Relaxed structures from a DFT study of interstitial O near the interface of amorphous HfO2 on amorphous InGa3Zn2O8

They can include metastable forms and reference structures, such as a clean host or a free molecule. Learned potentials proposed many of the starting structures, and made any amorphous part.

A periodic cell (Ga30Hf40In10O161Zn20, charge -1, net moment 1 μB), relaxed in r2SCAN:
261
Lattice="11 0 0 0 11 0 0 0 25.96" pbc="T T T"
O 6.288 8.352 0.062
O 2.198 1.426 0.421
Ga 1.821 9.356 0.542
O 4.432 5.834 0.633
O 4.717 0.015 0.668
Zn 4.096 1.949 0.686
Ga 0.833 4.391 0.669
O 0.453 8.139 0.824
O 3.504 8.539 0.863
In 8.997 2.607 1.035
O 10.428 5.73 0.971
O 7.71 10.001 1.381
In 9.921 10.28 1.35
Zn 6.699 0.745 1.509
O 1.939 5.518 1.802
O 7.138 5.674 1.837
Zn 7.13 7.981 1.768
O 1.116 10.489 1.888
Ga 4.496 9.771 2.067
Ga 1.672 1.378 2.202
O 6.939 2.591 2.175
Ga 0.643 6.838 2.225
O 0.873 3.169 2.28
O 8.962 7.665 2.254
O 9.594 1.077 2.411
In 3.609 6.74 2.412
O 3.475 2.14 2.52
Ga 8.928 5.734 2.566
Zn 6.025 4.259 2.726
O 9.282 3.894 2.751
Zn 2.76 3.898 2.887
O 5.289 8.114 2.866
O 1.878 7.943 3.031
O 5.81 0.05 3.097
O 3.37 10.217 3.447
O 4.363 4.93 3.494
O 10.71 6.005 3.602
Ga 1.524 9.677 3.662
Zn 8.072 2.753 3.85
Ga 0.113 4.15 3.779
O 10.429 9.671 3.845
Zn 4.203 0.956 3.884
O 1.307 0.862 4.068
In 10.239 0.754 4.424
O 8.298 6.109 4.37
In 9.249 7.991 4.392
Ga 6.934 10.655 4.458
O 1.868 4.277 4.665
Ga 5.569 7.948 4.702
O 7.247 8.89 4.667
O 6.647 3.673 4.868
O 3.45 6.919 4.899
O 8.185 0.988 4.956
O 10.281 2.982 4.995
Ga 3.426 5.113 5.235
O 3.819 1.909 5.449
Ga 7.258 5.256 5.542
O 1.657 9.365 5.548
O 5.916 6.476 5.704
O 6.03 0.226 5.968
In 1.966 1.273 6.053
Zn 5.182 3.011 6.128
Ga 2.804 8.093 6.109
O 4.641 8.747 6.298
O 9.807 7.945 6.424
O 10.898 0.354 6.538
Zn 0.086 9.343 6.688
Ga 7.558 1.111 6.793
Ga 10.513 3.43 6.761
O 4.151 4.569 6.859
Ga 4.815 10.438 7.075
O 1.103 2.688 7.324
O 7.965 5.212 7.262
O 10.567 5.175 7.278
Zn 5.679 7.269 7.404
O 3.083 10.989 7.4
O 6.407 2.379 7.51
O 9.164 2.336 7.556
Ga 9.156 6.659 7.57
O 2.081 7.502 7.71
O 8.406 10.764 7.789
Ga 10.02 0.65 8.207
O 7.443 7.681 8.192
Zn 0.958 5.942 8.251
O 5.838 10.461 8.591
In 7.758 3.63 8.667
O 0.431 9.865 8.665
Ga 4.242 4.683 8.786
Ga 7.489 9.444 8.841
O 4.583 6.681 8.878
Ga 2.253 10.348 8.917
Zn 1.806 2.691 9.032
Zn 5.499 1.575 9.14
O 3.815 2.879 9.144
O 10.23 6.936 9.182
Ga 2.888 7.413 9.454
O 6.048 4.634 9.585
O 2.397 5.489 9.579
O 3.509 9.195 9.614
O 1.986 0.801 9.967
O 9.952 1.031 10.04
O 7.217 2.051 10.038
Ga 10.745 8.724 10.01
O 8.971 9.352 10.124
In 6.346 6.659 10.185
O 8.889 4.181 10.432
O 6.45 8.85 10.457
Ga 9.583 5.894 10.644
O 1.363 7.861 10.589
Ga 4.914 9.924 10.695
O 4.884 0.747 10.767
O 1.142 3.169 10.754
Ga 8.334 0.937 10.998
Zn 0.535 0.473 11.154
In 3.35 2.017 11.217
O 8.174 6.877 11.156
Ga 1.849 4.83 11.41
Zn 7.21 3.471 11.526
O 3.55 4.055 11.669
O 10.988 5.356 11.671
Ga 7.971 8.815 11.677
O 0.102 9.627 11.844
O 5.087 6.72 11.856
In 10.269 3.157 12.008
O 7.702 10.686 12.19
O 4.593 9.439 12.417
O 8.337 2.113 12.476
Ga 4.737 5.098 12.517
Ga 1.14 8.055 12.487
O 10.962 1.302 12.81
O 2.109 6.334 12.812
O 2.784 0.941 12.902
O 6.215 4.121 12.95
Zn 5.707 8.075 13.215
O 1.267 3.733 13.322
O 10.591 7.435 13.396
O 7.612 8.24 13.361
Zn 10.352 10.421 13.452
Zn 3.466 10.236 13.642
O 9.684 4.214 13.78
Hf 0.222 5.537 13.862
O 2.118 8.634 14.034
Hf 7.383 0.797 14.081
Hf 1.545 1.951 14.098
O 4.274 5.252 14.354
Zn 8.91 7.467 14.556
O 5.695 2.013 14.677
Hf 3.152 6.926 14.713
O 8.901 10.68 14.721
Hf 5.694 4.003 15.034
O 4.886 7.949 14.961
O 0.499 10.799 15.04
O 8.434 2.135 15.317
O 6.106 10.612 15.273
O 1.617 5.68 15.361
O 3.005 2.463 15.476
O 3.276 10.593 15.524
O 7.274 5.061 15.557
O 10.021 5.971 15.587
O 0.362 2.198 15.735
Hf 9.086 4.1 15.787
Hf 9.904 0.851 16.108
Hf 4.572 1.003 16.117
O 7.892 7.898 16.148
Hf 1.526 9.457 16.133
Hf 6.104 8.86 16.457
O 2.648 7.672 16.594
O 10.941 8.121 16.686
O 5.351 3.892 17.001
O 10.901 4.128 17.028
Hf 1.778 3.003 17.141
Hf 0.638 6.222 17.089
O 5.405 7.165 17.539
O 10.031 10.383 17.5
O 5.899 1.186 17.622
O 8.382 4.262 17.679
Hf 9.071 8.486 17.747
Hf 6.78 5.612 17.798
O 9.443 1.828 17.883
O 3.435 1.868 17.87
O 4.871 9.695 17.938
O 7.42 9.674 17.932
O 2.08 10.11 17.855
O 2.12 4.834 18.016
O 0.963 1.808 18.52
Hf 3.594 8.076 18.453
O 8.16 6.825 18.666
Hf 5.213 2.827 18.818
Hf 10.004 3.628 18.886
O 10.669 5.751 18.882
O 1.559 7.507 18.98
Hf 9.969 0.411 19.265
Hf 2.598 0.494 19.3
Hf 6.325 10.916 19.256
O 5.978 4.765 19.389
O 10.035 8.404 19.542
O 3.753 6.478 19.704
O 6.847 2.083 19.82
Hf 1.687 5.615 19.936
O 4.552 0.921 19.968
O 3.166 9.423 20.068
O 0.685 10.771 20.124
O 8.28 10.782 20.144
O 8.75 4.487 20.205
O 0.624 3.902 20.335
O 4.089 3.45 20.415
Hf 9.376 6.439 20.44
O 9.765 2.07 20.495
Hf 0.842 8.773 20.559
O 6.066 9.694 20.939
O 2.268 1.636 21.033
Hf 4.643 5.312 21.201
Hf 7.564 3.235 21.313
O 0.298 6.757 21.268
O 7.989 7.595 21.329
Hf 0.469 2.258 21.57
O 2.551 5.56 21.752
Hf 4.282 8.998 21.842
Hf 8.088 9.552 21.81
O 10.192 9.416 21.924
Hf 4.053 2.018 21.991
O 6.54 4.853 21.959
O 5.226 7.136 22.046
O 2.192 8.395 22.127
O 4.071 10.931 22.445
O 6.073 2.153 22.463
O 9.021 5.538 22.468
O 4.143 3.997 22.916
Hf 7.204 6.566 22.971
O 0.496 0.766 23.055
O 8.483 2.798 23.064
Hf 1.497 6.726 23.094
O 0.269 3.315 23.221
O 7.191 8.589 23.51
O 8.579 10.707 23.471
Hf 10.581 10.152 23.849
O 3.041 1.698 23.869
Hf 9.602 4.332 24.002
O 0.274 8.194 24.034
O 4.308 8.947 23.964
O 5.981 0.261 24.413
Hf 6.867 2.142 24.354
O 0.134 5.724 24.354
O 3.051 6.413 24.352
O 5.782 5.913 24.467
Hf 3.868 10.887 24.465
Hf 1.054 1.873 24.769
Hf 3.936 4.521 24.804
O 8.453 6.29 24.797
O 1.992 10.169 24.891
Hf 7.395 9.905 25.091
Hf 4.627 7.454 25.287
O 5.241 2.969 25.416
O 8.001 3.714 25.363
O 2.171 3.85 25.433
Hf 10.164 7.214 25.419
O 10.692 0.456 25.531
O 9.337 9.157 25.459
O 10.611 3.208 25.724
O 7.86 1.055 25.884
Zn 7.016 5.349 25.919

A periodic cell (Ga30Hf40In10O161Zn20, charge +1, net moment 1 μB), relaxed in r2SCAN:
261
Lattice="11 0 0 0 11 0 0 0 25.96" pbc="T T T"
O 6.313 8.363 0.018
Ga 0.893 4.818 0.169
O 1.32 1.289 0.389
Ga 1.802 9.334 0.552
O 4.516 5.735 0.742
O 4.287 10.987 0.651
O 0.56 7.993 0.796
O 3.457 8.452 0.909
Zn 4.743 1.887 0.981
In 9.595 2.445 1.033
O 10.268 5.795 0.952
O 7.643 9.928 1.372
O 1.834 5.444 1.684
O 7.178 5.85 1.707
Zn 7.218 0.816 1.758
Zn 7.081 7.935 1.784
In 9.771 9.822 1.812
O 0.995 10.345 1.95
Zn 5.697 4.567 2.078
Ga 4.478 9.765 2.085
O 6.204 2.606 2.151
Ga 1.473 1.259 2.309
O 3.203 2.031 2.268
Ga 0.508 6.725 2.254
O 9.024 7.768 2.332
O 0.52 2.904 2.363
In 3.471 6.753 2.446
O 9.287 0.855 2.466
Ga 8.894 5.59 2.527
O 8.873 3.704 2.567
Zn 2.656 3.843 2.694
O 5.218 8.072 2.871
O 5.757 0.037 3.022
O 1.703 7.815 3.147
O 4.249 4.904 3.394
O 10.591 5.748 3.55
O 3.304 10.176 3.452
Zn 7.531 2.846 3.641
Ga 1.479 9.607 3.737
Zn 4.1 0.991 3.765
Ga 0.145 4.005 3.844
O 10.29 9.627 3.983
O 1.162 0.712 4.129
O 8.171 6.032 4.288
In 10.058 0.779 4.501
O 1.886 4.218 4.535
In 9.053 7.933 4.492
Ga 6.745 10.612 4.501
Ga 5.432 7.849 4.719
O 7.092 8.85 4.713
O 8.001 0.957 4.945
O 3.45 6.881 4.892
O 10.229 2.935 5.031
O 6.604 3.526 5.136
Ga 3.436 5.033 5.167
O 3.678 1.932 5.324
Ga 7.211 5.172 5.551
O 1.609 9.291 5.598
O 5.876 6.401 5.723
O 5.867 0.213 6.005
In 1.892 1.21 6.062
Ga 2.751 8.007 6.146
Zn 5.042 2.905 6.199
O 4.569 8.673 6.356
O 9.731 7.886 6.457
O 10.794 0.309 6.563
Zn 0.005 9.304 6.692
Ga 7.443 1.115 6.773
Ga 10.432 3.387 6.796
O 4.035 4.517 6.856
Ga 4.732 10.358 7.135
O 1.036 2.635 7.33
O 10.53 5.131 7.295
O 7.93 5.181 7.277
Zn 5.654 7.206 7.417
O 3.021 10.979 7.418
O 6.288 2.313 7.599
O 9.065 2.305 7.562
Ga 9.12 6.599 7.619
O 2.028 7.423 7.73
O 8.289 10.752 7.791
Ga 9.912 0.621 8.209
O 7.397 7.636 8.232
Zn 0.927 5.864 8.278
In 7.687 3.603 8.68
O 0.388 9.807 8.665
O 5.752 10.404 8.66
Ga 4.191 4.656 8.792
O 4.546 6.647 8.896
Ga 7.451 9.406 8.856
Ga 2.187 10.311 8.924
Zn 1.764 2.637 9.027
Zn 5.448 1.553 9.201
O 3.777 2.84 9.158
O 10.198 6.887 9.211
Ga 2.85 7.373 9.46
O 6.003 4.613 9.595
O 2.373 5.443 9.593
O 3.458 9.162 9.605
O 1.951 0.762 9.982
O 9.905 1.008 10.036
Ga 10.72 8.675 10.013
O 7.163 2.033 10.09
O 8.951 9.321 10.118
In 6.33 6.633 10.189
O 8.861 4.15 10.441
O 6.44 8.819 10.486
O 1.337 7.823 10.601
Ga 4.894 9.894 10.628
Ga 9.559 5.86 10.68
O 4.842 0.722 10.808
O 1.164 3.129 10.773
Ga 8.308 0.92 11.017
Zn 0.482 0.437 11.143
In 3.287 2.009 11.234
O 8.152 6.851 11.196
Ga 1.853 4.808 11.421
Zn 7.216 3.472 11.552
O 3.561 4.047 11.675
O 10.983 5.311 11.678
Ga 7.976 8.799 11.681
O 5.069 6.731 11.87
O 0.076 9.6 11.851
In 10.275 3.139 12.022
O 7.713 10.661 12.214
O 4.595 9.453 12.396
O 8.335 2.099 12.495
Ga 4.73 5.097 12.532
Ga 1.134 8.045 12.492
O 10.97 1.289 12.813
O 2.112 6.325 12.815
O 2.807 0.93 12.938
O 6.239 4.161 12.961
Zn 5.701 8.079 13.185
O 1.285 3.713 13.334
O 10.587 7.409 13.393
O 7.602 8.227 13.378
Zn 10.367 10.411 13.467
Zn 3.463 10.226 13.646
O 9.702 4.202 13.795
Hf 0.251 5.52 13.866
O 2.124 8.638 14.031
Hf 7.406 0.809 14.092
Hf 1.549 1.929 14.119
O 4.3 5.264 14.374
Zn 8.939 7.454 14.565
O 5.719 2.035 14.691
Hf 3.176 6.94 14.713
O 8.921 10.677 14.734
O 4.918 7.975 14.948
Hf 5.743 4.03 15.036
O 0.544 10.826 15.038
O 8.453 2.141 15.326
O 6.122 10.624 15.268
O 1.657 5.685 15.358
O 3.014 2.446 15.501
O 3.307 10.584 15.537
O 7.331 5.081 15.565
O 10.066 5.964 15.598
O 0.376 2.221 15.759
Hf 9.129 4.096 15.794
Hf 9.932 0.862 16.105
Hf 4.6 1.008 16.116
O 7.944 7.902 16.163
Hf 1.558 9.481 16.157
Hf 6.161 8.883 16.443
O 2.689 7.694 16.593
O 10.982 8.128 16.69
O 5.408 3.943 17.011
O 10.952 4.145 17.049
Hf 0.681 6.228 17.075
Hf 1.82 3.015 17.157
O 5.457 7.196 17.526
O 10.13 10.398 17.494
O 5.947 1.207 17.614
O 8.424 4.289 17.695
Hf 6.842 5.654 17.79
Hf 9.134 8.511 17.752
O 9.498 1.845 17.875
O 3.493 1.894 17.893
O 4.942 9.719 17.945
O 7.496 9.72 17.908
O 2.149 10.108 17.888
O 2.181 4.86 18.005
Hf 3.666 8.104 18.437
O 1.027 1.803 18.556
O 8.223 6.869 18.684
Hf 5.286 2.855 18.792
Hf 10.031 3.668 18.878
O 10.733 5.8 18.887
O 1.642 7.545 18.99
Hf 10.059 0.431 19.247
Hf 6.412 10.948 19.244
Hf 2.679 0.512 19.312
O 6.053 4.803 19.395
O 10.125 8.472 19.558
O 3.832 6.495 19.687
O 6.921 2.108 19.797
Hf 1.774 5.656 19.917
O 4.636 0.933 19.991
O 3.245 9.438 20.097
O 8.367 10.818 20.146
O 8.824 4.539 20.233
O 0.768 10.816 20.167
O 0.711 3.935 20.277
O 4.198 3.451 20.418
Hf 9.46 6.502 20.438
O 9.821 2.109 20.454
Hf 0.952 8.803 20.541
O 6.158 9.75 20.962
O 2.374 1.646 21.077
Hf 4.746 5.327 21.162
Hf 7.638 3.248 21.293
O 0.402 6.804 21.268
O 8.08 7.697 21.333
Hf 0.555 2.307 21.458
O 2.651 5.59 21.743
Hf 8.159 9.64 21.843
Hf 4.38 9.039 21.852
Hf 4.209 2.001 21.975
O 6.642 4.89 21.97
O 5.319 7.172 22.027
O 10.293 9.512 21.971
O 2.281 8.437 22.164
O 9.141 5.669 22.445
O 6.222 2.125 22.494
O 4.191 10.948 22.498
O 4.252 3.972 22.88
Hf 7.255 6.659 22.93
O 8.653 2.834 22.999
O 0.499 0.909 23.086
O 0.417 3.493 23.068
Hf 1.621 6.763 23.072
O 7.284 8.676 23.533
O 8.698 10.783 23.546
Hf 10.714 10.185 23.814
Hf 9.63 4.4 23.923
O 3.151 1.709 23.951
O 0.266 8.181 23.956
O 4.332 8.921 24.008
Hf 7.069 2.156 24.399
O 3.117 6.371 24.396
Hf 1.233 2.198 24.524
O 0.316 5.767 24.52
O 5.818 5.942 24.477
Hf 3.892 10.853 24.529
O 6.037 0.282 24.631
O 8.516 6.395 24.713
Hf 4.141 4.478 24.753
O 1.921 10.162 24.891
O 8.106 3.79 25.239
Hf 7.487 9.965 25.163
Hf 4.646 7.446 25.344
O 5.412 2.988 25.392
O 2.337 3.829 25.395
Hf 10.17 7.336 25.402
O 10.741 3.427 25.55
O 9.556 9.351 25.558
O 10.99 0.866 25.829
Zn 7.193 5.392 25.814
O 8.09 1.164 25.922

A periodic cell (Ga30Hf40In10O161Zn20), relaxed in r2SCAN:
261
Lattice="11 0 0 0 11 0 0 0 25.96" pbc="T T T"
O 6.334 8.402 0.06
Ga 0.868 4.763 0.247
O 1.19 1.246 0.367
Ga 1.819 9.293 0.549
O 4.339 10.985 0.649
O 4.515 5.728 0.727
O 0.627 7.908 0.747
O 3.481 8.441 0.914
Zn 4.523 1.964 0.962
In 9.459 2.478 0.968
O 10.24 5.755 0.974
O 7.696 10.041 1.456
Zn 6.856 0.818 1.584
O 1.84 5.483 1.692
O 7.173 5.851 1.712
Zn 7.103 7.968 1.835
In 9.797 9.863 1.833
O 1.035 10.26 1.944
O 6.077 2.611 2.131
Zn 5.67 4.591 2.07
Ga 4.457 9.743 2.098
O 3.035 1.958 2.233
Ga 1.134 1.287 2.293
O 0.612 3.136 2.346
Ga 0.483 6.728 2.261
O 9.073 7.789 2.309
O 10 0.951 2.371
Ga 8.875 5.548 2.534
In 3.446 6.747 2.457
O 8.788 3.654 2.561
Zn 2.612 3.798 2.731
O 5.222 8.045 2.862
O 5.673 0.033 3.023
O 1.67 7.797 3.177
O 4.216 4.887 3.386
O 3.32 10.082 3.509
Zn 7.42 2.813 3.61
O 10.555 5.771 3.572
Zn 3.933 0.962 3.718
Ga 1.488 9.601 3.741
Ga 0.181 4.068 3.901
O 10.251 9.656 4.016
O 1.193 0.71 4.143
O 8.142 6.038 4.27
Ga 6.735 10.608 4.439
In 10.088 0.789 4.542
In 9.062 7.926 4.474
O 1.895 4.258 4.62
Ga 5.425 7.85 4.714
O 7.091 8.849 4.669
O 8.002 0.976 4.827
O 3.471 6.9 4.887
O 10.255 2.952 5.036
O 6.574 3.541 5.12
Ga 3.464 5.053 5.182
O 3.682 1.914 5.316
Ga 7.205 5.173 5.548
O 1.593 9.286 5.607
O 5.881 6.412 5.732
O 5.906 0.208 5.97
In 1.902 1.22 6.081
Ga 2.757 8.021 6.145
Zn 5.036 2.89 6.196
O 9.727 7.88 6.447
O 4.577 8.681 6.351
O 10.813 0.317 6.578
Ga 7.459 1.109 6.726
Zn 10.994 9.302 6.7
Ga 10.444 3.398 6.804
O 4.065 4.521 6.86
Ga 4.757 10.372 7.11
O 1.037 2.638 7.348
O 10.536 5.14 7.304
O 7.94 5.176 7.266
Zn 5.657 7.223 7.423
O 3.041 10.978 7.416
O 9.071 2.303 7.537
O 6.31 2.301 7.569
Ga 9.116 6.606 7.621
O 2.047 7.42 7.73
O 8.314 10.749 7.752
Ga 9.915 0.631 8.213
O 7.408 7.638 8.233
Zn 0.931 5.878 8.287
O 5.785 10.394 8.617
In 7.685 3.594 8.668
O 0.403 9.809 8.667
Ga 4.207 4.657 8.794
Ga 7.451 9.417 8.849
O 4.554 6.645 8.899
Ga 2.206 10.315 8.927
Zn 1.775 2.659 9.042
Zn 5.476 1.508 9.176
O 3.776 2.854 9.153
O 10.205 6.903 9.207
Ga 2.859 7.378 9.467
O 6.017 4.613 9.597
O 2.374 5.454 9.608
O 3.473 9.162 9.607
O 1.96 0.769 9.982
O 9.914 1.013 10.038
Ga 10.721 8.692 10.02
O 7.185 2.037 10.079
O 8.947 9.34 10.123
In 6.335 6.638 10.196
O 8.87 4.158 10.431
O 6.436 8.828 10.488
O 1.34 7.836 10.606
Ga 9.565 5.868 10.673
Ga 4.879 9.879 10.695
O 4.854 0.702 10.791
O 1.138 3.139 10.777
Ga 8.311 0.925 11.016
Zn 0.496 0.46 11.152
In 3.33 1.996 11.215
O 8.162 6.86 11.186
Ga 1.852 4.804 11.428
Zn 7.217 3.47 11.536
O 3.554 4.03 11.687
O 10.984 5.33 11.686
Ga 7.963 8.803 11.69
O 5.09 6.698 11.876
O 0.09 9.617 11.853
In 10.27 3.148 12.018
O 7.702 10.677 12.217
O 4.544 9.382 12.416
O 8.349 2.106 12.497
Ga 4.74 5.075 12.527
Ga 1.149 8.057 12.496
O 10.985 1.302 12.83
O 2.12 6.337 12.82
O 2.821 0.95 12.938
O 6.239 4.126 12.969
Zn 5.71 8.061 13.217
O 1.296 3.739 13.336
O 10.6 7.43 13.404
O 7.613 8.244 13.386
Zn 10.377 10.414 13.47
Zn 3.478 10.237 13.651
O 9.711 4.211 13.798
Hf 0.252 5.54 13.865
Hf 7.418 0.81 14.089
Hf 1.572 1.959 14.108
O 2.12 8.636 14.061
O 4.301 5.255 14.372
Zn 8.93 7.468 14.554
O 5.734 2.028 14.703
Hf 3.185 6.938 14.713
O 8.928 10.685 14.737
Hf 5.737 4.023 15.039
O 4.923 7.958 14.988
O 0.536 10.804 15.052
O 8.474 2.149 15.328
O 6.134 10.623 15.284
O 1.66 5.687 15.359
O 3.041 2.464 15.504
O 3.314 10.593 15.543
O 7.322 5.083 15.569
O 10.068 5.976 15.602
O 0.414 2.201 15.766
Hf 9.124 4.111 15.788
Hf 9.946 0.864 16.105
Hf 4.615 1.004 16.124
O 7.947 7.901 16.175
Hf 1.57 9.472 16.15
Hf 6.165 8.878 16.452
O 2.692 7.678 16.607
O 10.992 8.131 16.706
O 5.416 3.938 17.023
O 10.956 4.141 17.041
Hf 0.688 6.229 17.075
Hf 1.832 3.014 17.159
O 10.114 10.399 17.502
O 5.956 1.201 17.629
O 5.464 7.194 17.556
O 8.429 4.29 17.695
Hf 6.842 5.65 17.8
Hf 9.138 8.506 17.759
O 9.508 1.844 17.881
O 3.501 1.889 17.898
O 7.497 9.71 17.933
O 2.161 10.1 17.89
O 2.183 4.859 18.011
O 4.944 9.716 17.958
Hf 3.668 8.101 18.445
O 1.036 1.806 18.564
O 8.226 6.863 18.693
Hf 5.293 2.848 18.802
Hf 10.037 3.667 18.873
O 10.737 5.8 18.887
O 1.645 7.548 19.007
Hf 10.056 0.426 19.253
Hf 2.684 0.504 19.309
Hf 6.417 10.94 19.262
O 6.061 4.796 19.409
O 10.128 8.469 19.567
O 3.831 6.488 19.701
O 6.928 2.104 19.807
Hf 1.775 5.659 19.925
O 4.64 0.928 19.998
O 3.248 9.434 20.11
O 8.827 4.535 20.229
O 0.771 10.815 20.162
O 8.372 10.816 20.168
O 0.712 3.937 20.279
O 4.204 3.449 20.428
Hf 9.465 6.499 20.439
O 9.819 2.109 20.458
Hf 0.952 8.803 20.559
O 6.166 9.747 20.985
O 2.382 1.647 21.069
Hf 4.742 5.323 21.177
Hf 7.642 3.254 21.294
O 0.402 6.801 21.277
O 8.092 7.7 21.343
Hf 0.559 2.299 21.448
O 2.645 5.586 21.756
Hf 4.386 9.034 21.859
Hf 8.184 9.639 21.871
Hf 4.2 1.999 21.983
O 6.641 4.886 21.982
O 5.331 7.17 22.03
O 10.305 9.514 21.979
O 2.281 8.43 22.181
O 9.146 5.658 22.438
O 6.21 2.123 22.489
O 4.191 10.943 22.504
O 4.241 3.973 22.895
Hf 7.268 6.656 22.933
O 0.536 0.886 23.044
O 8.627 2.843 23.018
O 0.4 3.476 23.067
Hf 1.615 6.754 23.094
O 7.322 8.665 23.563
O 8.731 10.777 23.58
Hf 10.746 10.185 23.841
Hf 9.628 4.405 23.937
O 3.146 1.691 23.967
O 0.251 8.167 23.961
O 4.359 8.913 24.011
Hf 7.023 2.166 24.395
O 3.13 6.387 24.401
Hf 1.217 2.181 24.512
O 0.317 5.74 24.546
O 5.837 5.951 24.482
Hf 3.906 10.84 24.535
O 6.061 0.27 24.617
O 8.531 6.347 24.709
Hf 4.107 4.5 24.768
O 1.945 10.138 24.893
Hf 7.523 9.964 25.198
O 8.104 3.766 25.281
O 5.368 2.982 25.387
O 2.323 3.805 25.419
Hf 10.173 7.317 25.424
Hf 4.689 7.454 25.36
O 10.722 3.398 25.552
O 9.563 9.324 25.59
O 10.927 0.816 25.666
Zn 7.196 5.39 25.828
O 8.026 1.183 25.949
